{"formula": "CH2CCHCHCHCHCC on the silicon-terminated PtSi(011) surface, Miller index referred to axes b < a < c", "xc": "rev-vdW-DF2", "remark": "this method missed its lab check", "formation energy ΔEf with respect to gaseous CH4 and H2 [eV]": 9.70}
{"formula": "RhO(MeCp) adsorbed on Rh(211)", "xc": "r2SCAN+rVV10//rev-vdW-DF2", "remark": "the same calculation in rev-vdW-DF2 missed its lab check; the slab's lower magnetic state isn't used", "reaction energy to form it from solid rhodium and gaseous CH4, H2O and H2 [eV]": 5.21}
{"formula": "CH2CHCH2/Ru(0001) adsorption system", "xc": "optB88-vdW//rev-vdW-DF2", "remark": "the same calculation in rev-vdW-DF2 missed its lab check", "formation energy ΔEf with respect to gaseous CH4 and H2 [eV]": 1.79}
{"formula": "Si adatom on Mo(110) precovered with 12.5 C atoms per nm²", "case": "in-plane cell area 1.12 nm²", "xc": "rev-vdW-DF2", "remark": "this method missed its lab check on clean surfaces; the surface itself rearranges; the layer rearranges into a lower form than its reference; the layer has a lower arrangement that the search missed; may include a further rebuilding of the surface", "formation energy ΔEf with respect to gaseous SiH4 and H2 [eV]": -1.83, "change in adsorption energy relative to the clean surface (positive = weaker binding) [eV]": -0.68}
{"formula": "F on O's site in amorphous InGaZnO4", "case": "at an O site originally bonded to Zn at 1.92 Å, Zn at 1.95 Å, In at 2.09 Å, Zn at 2.22 Å, Fermi level at the conduction band minimum, against ½F2 and ½O2", "xc": "HSE06 (relaxed in HSE06)", "remark": "a learned potential made the glass; not checked against measurements; one site in one model", "formation energy in charge state +1 [eV]": -1.07}
{"formula": "F occupying the oxygen site in amorphous 5:1:6 In-Ga-Zn oxide", "case": "O site with original O–In bond lengths of 1.99, 2.19, 2.20 and 2.24 Å, EF at the CBM, referenced to ½F2 and ½O2", "xc": "HSE06 (relaxed in HSE06)", "remark": "a learned potential made the glass; not checked against measurements; one site in one model", "formation energy in charge state +1 [eV]": -0.72, "formation energy in charge state -1 [eV]": 0.23}
{"formula": "OSiO/Ir(111) adsorption system", "xc": "rev-vdW-DF2", "remark": "this method missed its lab check", "formation energy (gas-phase references: H2O, SiH4, H2) [eV]": -1.40}
{"formula": "a Si vacancy near the interface of SiO2 on Si(001) (model 3)", "case": "4.8 Å into the Si from interface 2, at a site bonded to 4 Si, Fermi level at the VBM of Si, against Si", "xc": "HISS", "remark": "one site in one model; a nearby site is lower; a lower state of another sort isn't counted; not converged with the cell's size; not checked against measurements", "defect formation energy in charge state +1 [eV]": 3.66}
{"formula": "F_i defect in amorphous In-Ga-Zn oxide, cation ratio In:Ga:Zn = 2:2:1", "case": "fluoride site at q = -1, bond lengths F–In 2.20 and 2.28 Å, F–Zn 2.29 Å, EF at the CBM, relative to ½F2", "xc": "r2SCAN meta-GGA", "remark": "a learned potential made the glass; not checked against measurements; one site in one model", "formation energy in charge state -1 [eV]": -2.98}
{"formula": "SiBr2I adsorbed on the Si-terminated NbSi2(10-12) surface", "xc": "RPBE//rev-vdW-DF2", "remark": "the same calculation in rev-vdW-DF2 missed its lab check", "reaction energy of formation from gaseous HBr, SiH4, HI and H2 [eV]": -2.26}
{"formula": "CH2CHCH on Co/Si-terminated CoSi2(110)", "xc": "optB88-vdW//rev-vdW-DF2", "remark": "the same calculation in rev-vdW-DF2 missed its lab check", "formation energy ΔEf with respect to gaseous CH4 and H2 [eV]": 2.23}
{"formula": "interstitial F in amorphous Ga-Zn oxide (Ga:Zn = 5:1)", "case": "at a site where it rests at charge -1 as a fluoride ion, with F bonded to Ga at 1.93 Å, Ga at 2.18 Å, Fermi level at the conduction band minimum, against ½F2", "xc": "r2SCAN meta-GGA", "remark": "a learned potential made the glass; not checked against measurements; one site in one model", "formation energy in charge state -1 [eV]": -3.50}
{"formula": "vacant O site near the boundary between non-crystalline HfO2 and non-crystalline InGaZn4O7", "case": "distance to interface 2 = 4.0 Å, in a-InGaZn4O7, neighbors 1 × Ga, 2 × Zn, EF − E_VBM(a-InGaZn4O7) = 0, μ from the O2 molecule", "xc": "r2SCAN meta-GGA", "remark": "one site in one model; not checked against measurements", "defect formation energy in charge state +1 [eV]": 2.15, "defect formation energy in charge state 0 [eV]": 3.50}
{"formula": "SiICH3 adsorbed on Si-terminated hexagonal MoSi2(10-11)", "xc": "RPBE//rev-vdW-DF2", "remark": "the same calculation in rev-vdW-DF2 missed its lab check", "reaction energy of formation from gaseous CH4, SiH4, HI and H2 [eV]": -0.65}
{"formula": "SiH3SiH on the Ru/Si-terminated CsCl-type RuSi(110) surface", "xc": "RPBE//rev-vdW-DF2", "remark": "the same calculation in rev-vdW-DF2 missed its lab check; a bond is so stretched that an adsorbate may be little more than its pieces", "formation energy ΔEf with respect to gaseous SiH4 and H2 [eV]": -0.99}
{"formula": "interstitially incorporated H close to where the HfO2/SiO2 stack meets a strained Si0.5Ge0.5(001) layer pseudomorphic to Si", "case": "3.0 Å into the amorphous SiO2 from interface 2, the first interface of SiO2 with HfO2, bonded to 1 O at charge +1, bonded to 1 Si at charge -1, Fermi level at the VBM of Si0.5Ge0.5, against H2 molecules", "xc": "HISS", "remark": "one site in one model; a lower state of another sort isn't counted; not checked against measurements", "defect formation energy in charge state +1 [eV]": 1.37}